W(110)/α-In₂Se₃ monolayer (octahedral In down) junction / r2SCAN+rVV10 with HSE06 band edges (remark: the sheet didn't stay whole; this method failed a lab check: a barrier's change between two contacts, against spectra) / n-type barrier height 0.054 eV / p-type barrier height 1.484 eV